Computed values

MoS2Se2W (P-6m2) by r2SCAN+D3(BJ) (remark: doubtful) => total (electronic + ionic) dielectric constant 12.2
Li2N2Sn (P-3m1) by GW (G0W0 from PBE) => calculated band gap 2.65 eV
I3Si (C2/m), cell parameters taken from SiBr3 by rev-vdW-DF2 (remark: without LO-TO splitting) => highest Γ-point phonon frequency 507 cm^-1
cubic CTa, at a pressure of 2.5 GPa by DFT-PBE (remark: without LO-TO splitting) => highest Γ-point phonon frequency 548 cm^-1
GeS, two-dimensional (2D) nanosheet by HSE06@PBE => electron affinity 3.08 eV
La2NiSnO6 (P21/c), no spin by PBEsol+U (remark: doubtful: it includes the strain energy of another functional's geometry) => energy with respect to the ferromagnetically initialized state 2163 meV per Ni atom
SnZn5 (R32) by DFT (LDA) => density of states N(E) averaged over approximately EF ± 0.2 eV 0.233 states/eV per atom
Cu5Ni (C2/m), under biaxial strain of -1% in the (001) plane by DFT-r2SCAN => first-shell Ni bond distance (max.) 2.526 Å, strain perpendicular to the (001) plane 0.724 %
TiSiC2 (P63mc), -1% biaxial strain in the (0001) plane by DFT-PBE => strain perpendicular to the (0001) plane 0.871 %
AlNO4 (P3221) by DFT-PBE => lattice parameter along the a axis 4.490 Å, c lattice constant 10.56 Å, mass density 2.836 g cm⁻³, mean nearest-neighbor separation 1.449 Å
La2MoN4V (P-6m2), under biaxial strain of +1% in the (0001) plane by DFT-PBE => density of states N(E) averaged over approximately EF ± 0.2 eV 0.425 states/eV per atom, strain-induced change in total energy 1.868 meV atom⁻¹, mean biaxial stress (tension positive) 2.232 GPa
AuCoLa2Sb4 (P-4m2), under biaxial strain of +1.5% in the (001) plane by DFT (LDA) => density of states N(E) averaged over approximately EF ± 0.2 eV 0.773 states/eV per atom, near-EF spin polarization -40.32 %, largest local spin magnetic moment μ_spin 1.185 μB, strain-induced change in total energy 3.190 meV atom⁻¹, mean biaxial stress (tension positive) 1.302 GPa
Mo3ReS4Se4 (P-6m2) by PET-OMat-S (machine-learned potential) (remark: doubtful: it includes the strain energy of another functional's geometry) => formation energy per atom -0.60 eV per atom
AlAs2Ga2P (Pm), under biaxial strain of +2% in the (001) plane by DFT-PBEsol => lattice parameter along the a axis 6.987 Å, b-axis length 4.039 Å, c lattice constant 9.598 Å, mass density 4.258 g cm⁻³, mean nearest-neighbor separation 2.421 Å, minimum distance from Al to its nearest neighbors 2.435 Å
rocksalt MgSe, under biaxial strain of +2.4% in the (111) plane by PBE+D4 => strain-induced change in total energy 10.15 meV atom⁻¹, mean biaxial stress (tension positive) 3.142 GPa
HfSSe (P2/m), +0.5% [001] uniaxial strain by rev-vdW-DF2 => volume 23.7 Å³ per atom